Simulation summary

| crystal | symmetry | theory | result |
|---|---|---|---|
| NaCa2MnCl8 | P2/m | r2SCAN+U+rVV10 shifted to the HSE06 gap | principal refractive index at 589 nm (axis inclined 31° to c) 1.72; refractive index nb at 589 nm 2.00; refractive index at 589 nm for light polarized at 32° to a 2.02 |
| Rb2SnSb2Se6 | P-3 | r2SCAN+rVV10 shifted to the HSE06 gap | ordinary refractive index at 589 nm 3.26; nc(589 nm) 2.55 |
| C26H38N4O8P2 | P-1 | r2SCAN+rVV10 shifted to the HSE06 gap | refractive index at 589 nm for light polarized at 46° to a 1.62; principal refractive index at 589 nm (axis inclined 40° to c) 1.82; index of refraction at 21° to the b-axis for a wavelength of 589 nm 2.01 |
| C6H7NS | P-1 | r2SCAN+rVV10 shifted to the HSE06 gap | index of refraction at 30° to the b-axis for a wavelength of 589 nm 1.75; refractive index at 589 nm for light polarized at 24° to a 2.06; principal refractive index at 589 nm (axis inclined 35° to c) 2.27 |
| C9H9ClN4O | P-1 | r2SCAN+rVV10 shifted to the HSE06 gap | refractive index at 589 nm for light polarized at 30° to a 1.53; principal refractive index at 589 nm (axis inclined 20° to c) 1.89; index of refraction at 22° to the b-axis for a wavelength of 589 nm 2.08 |
| BaLa2Ge2S8 | Cc | r2SCAN+rVV10 shifted to the HSE06 gap | refractive index nb at 589 nm 2.40; index of refraction at 589 nm approximately perpendicular to the bc-plane 2.41; principal refractive index at 589 nm (axis inclined 7° to c) 2.45 |
| tri-α-PbO2-type ZnTa2O6 | - | r2SCAN shifted to the HSE06 gap | na(589 nm) 2.23; refractive index nb at 589 nm 2.16; nc(589 nm) 2.22 |
| Cs2KAt3 | P-3m1 | r2SCAN+rVV10 shifted to the HSE06 gap | ordinary refractive index at 589 nm 1.84; nc(589 nm) 1.85 |
| Al5Sb3Po3 | Pmm2 | r2SCAN shifted to the HSE06 gap + SOC | na(589 nm) 3.63; refractive index nb at 589 nm 4.06; nc(589 nm) 3.89 |
| AgTcBr5 | C2/c | r2SCAN+rVV10 shifted to the HSE06 gap | refractive index approximately perpendicular to (001) at a wavelength of 589 nm 2.98; index of refraction at 4° to the b-axis for a wavelength of 589 nm 3.25; refractive index at 589 nm for light polarized at 7° to a 3.21 |
| AuS2Br2 | P-1 | r2SCAN+rVV10 shifted to the HSE06 gap | principal refractive index at 589 nm (axis inclined 40° to c) 1.44; refractive index at 589 nm for light polarized at 52° to a 2.06; refractive index at 589 nm for light polarized at 49° to a 2.71 |
| Sr2BiGaO6 | P21/c | r2SCAN shifted to the HSE06 gap | principal refractive index at 589 nm (axis inclined 4° to c) 2.39; refractive index nb at 589 nm 2.40; index of refraction at 589 nm approximately perpendicular to the bc-plane 2.40 |
| Rb3Ba2PaS6 | C2/m | r2SCAN+rVV10 shifted to the HSE06 gap | refractive index n for 589 nm light polarised normal to (001) 2.08; refractive index nb at 589 nm 2.15; na(589 nm) 2.16 |
| BaAgAuGeS4 | C2 | r2SCAN+rVV10 shifted to the HSE06 gap | refractive index nb at 589 nm 2.56; index of refraction at 589 nm approximately perpendicular to the bc-plane 2.70; principal refractive index at 589 nm (axis inclined 5° to c) 2.76 |
| LaAgSnSe3 | Cmcm | r2SCAN+rVV10 shifted to the HSE06 gap | na(589 nm) 4.17; refractive index nb at 589 nm 4.01; nc(589 nm) 3.50 |
| LaGaSe3 | C2/m | r2SCAN+rVV10 shifted to the HSE06 gap | principal refractive index at 589 nm (axis inclined 26° to c) 2.91; refractive index nb at 589 nm 3.04; refractive index at 589 nm for light polarized at 26° to a 3.10 |